DFT results

monoclinic ordered Sn$_{0.4375}$Ge$_{0.125}$Si$_{0.4375}$ [P2], Ga atom occupying a Sn lattice site (Ga$_\text{Sn}$) (site 4 of 5), 1 in 14 by r2SCAN+SOC (remark: doubtful: it includes the strain energy of another functional's geometry) => ΔE$_{sub}$ 0.0 eV